{"compound": "baddeleyite (zirconium dioxide)", "system": "tantalum-for-zirconium substitution, charge +1, atom: Zr with 7 O at 2.05 to 2.25 Å, 3.9 Å from the defect", "method": "PBEsol ΔSCF on r2SCAN geometries", "remark": "such values missed their lab check, which had only other elements", "Zr 3d XPS chemical shift relative to the defect-free host [eV]": 0.24}